Sr$_2$TiTaO$_6$ (P4/mmm, #123), $\mathrm{H_{i}}^{×}$ center, 30-atom simulation cell, with respect to the elemental phases | PBE | defect formation energy: 2.79 eV